{"formula": "silylated SiO₂ (α-cristobalite, (101) face) with 2.4 –OSi(CH₃)₃ and 2.4 residual OH per nm²", "case": "N atom (in C2H6N; bonded to 2 C, and to C of the surface) of reacted Sn(NMe2)4 (split into C4H12N2Sn (with no bond to the surface), C2H6N (on Si) and C3H9N (with CH3 from the slab, with no bond to the surface)), adsorbed at a surface density of 0.61 × 10¹⁴ per cm²", "xc": "r2SCAN+rVV10", "remark": "one of several forms of this termination; other products may be lower", "d_N-C [Å]": 1.46, "adsorbate–surface N–C bond length [Å]": 1.46, "perpendicular height above the outermost heavy atom of the adsorbate-free substrate [Å]": 4.8}
{"formula": "gas-phase dissociative electron attachment e⁻ + TeCl(OEt) → Te(OEt) + Cl⁻", "xc": "r2SCAN-D4//ωB97X-D3(BJ)", "remark": "not checked against measurements", "thermochemical threshold at 0 K [eV]": -0.80}